Computed values

Crystal & Symmetry & Functional & Result \\
\hline
monoclinic MoRuCo intermetallic & P2$_{1}$/m & HSEsol & density of states N(E) averaged over approximately E$_{F}$ ± 0.2 eV 0.672 states/eV per atom \\
trigonal Nb$_{2}$Ti$_{3}$S$_{2}$Se$_{8}$ & P3m1 & r²SCAN+rVV10 & density of states N(E) averaged over approximately E$_{F}$ ± 0.4 eV 0.400 states/eV per atom \\